| Formula | System | Theory | Remark | Initial-state chemical shift of the O 1s binding energy from its mean in the defect-free film [eV] | Defect-induced initial-state shift in the O 1s binding energy of the same atom [eV] |
|---|---|---|---|---|---|
| amorphous InGaZnO₄ with a low mass density of 5.53 g cm⁻³ | O atom (bonded to 1 In and 2 Ga; to 1 In and 3 Ga without the defect; 3.57 Å from the defect) at interstitial H (charge -1; as H on metal; nearest metals In at 1.9 Å, In at 2.3 Å, Ga at 3.2 Å, In at 3.2 Å and In at 3.3 Å) | DFT-r2SCAN | not checked against measurements; a learned potential made the glass; usually not the lowest form at this charge; without the cell's charged background, about 0.2 eV higher per unit of positive charge; with the core hole its sign may differ | 0.00 | -0.14 |